First-principles data

rev-vdW-DF2 gives CdGeMg2O4 (Pmm2) an atomic volume of 14.1 Å3/atom.

DFT (PBEsol) predicts that MnFe4PdPt2 (Pmmm) has an atomic volume of 13.1 Å3/atom.